[r2SCAN on HSE06 geometries] zinc blende BN, C_N, charge 0, spin 1/2, about C3v symmetry, nucleus: B with 4 N at 1.56 to 1.57 Å, 2.91 Å from the atom with the most spin, mean of 3 alike: ¹¹B quadrupolar coupling constant C_Q = 0.10 MHz, atomic spin population (Voronoi partitioning) = -0.003 electrons
[hybrid DFT (HSE06)] α-quartz SiO2 (P3221, #154), B_Si, charge +1, spin 1, about C2 symmetry, nucleus: B with 4 O at 1.41 to 1.47 Å, part of the defect, 1.47 Å from the atom with the most spin (remark: a lower, rearranged state exists; HSE06, which gave the structure, may spread the hole too far): ¹¹B quadrupolar coupling constant C_Q = -0.78 MHz, EFG asymmetry (V_xx − V_yy)/V_zz = 0.28, atomic spin population (Voronoi partitioning) = -0.035 electrons, PAW-sphere s spin population of the atom = -0.008 electrons, p-orbital spin population in the atom's PAW sphere = -0.028 electrons